DFT results

barium manganese iron oxide Ba₃Mn₂FeO₉ in P3m1, -1.5% (0001) biaxial strain by r²SCAN -> magnetic moment 0.3 μB/atom
Fe-Ru-Cu compound Fe₂Ru₉Cu in P4/mmm, -1.5% (001) biaxial strain by PBEsol -> magnetic moment 0.0 μB/atom
cobalt bismuth oxide CoBi₂O₆ in P3̄1m by r²SCAN -> magnetic moment 0.3 μB/atom
Gd-Cu compound GdCu₂ in Imma, +1.5% (001) biaxial strain by HSEsol -> magnetic moment 2.5 μB/atom
silver iron oxide AgFeO₂ in P6₃/mmc, up-down-up-down spin configuration by WC -> magnetic moment 0.0 μB/atom
Mn-Zn compound Mn₈Zn in I4/mmm by r²SCAN (remark: doubtful) -> magnetic moment 0.6 μB/atom
Pd-Ni compound Pd₅Ni₇ in Cmmm, in the Co₅Ni₇ lattice by PBEsol -> magnetic moment 0.5 μB/atom
iron aluminum germanide Fe₂AlGe in Fmm2, ferromagnetically ordered by BEEF-vdW (remark: doubtful) -> magnetic moment 0.0 μB/atom
Pb₃ZrTiRuO₉ in Amm2 by r²SCAN -> magnetic moment 0.1 μB/atom
Mo-Ru-Co compound MoRuCo in P6₃/mmc, in the TaRuCo lattice by PBEsol -> magnetic moment 0.0 μB/atom
strontium osmium iron selenide SrOsFeSe₆ in P3̄1m by r²SCAN (remark: not the ground state; doubtful: the cells may differ in a second way, such as a distortion that only some of them made, so their differences needn't come from the stated change) -> magnetic moment 0.3 μB/atom
V-Cr-Fe compound V₅CrFe₄ in P4/mmm by r²SCAN (remark: doubtful) -> magnetic moment 0.3 μB/atom